SiHOC(CF3)(CHC(CF3)(O)) adsorbed on Ir(211) was studied in rev-vdW-DF2, where its smallest bond length between O of the adsorbate and Ir of the surface equals 1.98 Å, its smallest bond length between C of the adsorbate and Ir of the surface equals 2.12 Å, its smallest bond length between Si of the adsorbate and Ir of the surface equals 2.45 Å, its d_max(O-C) within the adsorbate equals 1.46 Å, its longest intra-adsorbate C-C bond length equals 1.54 Å and its O–Si bond distance in the adsorbate equals 1.80 Å.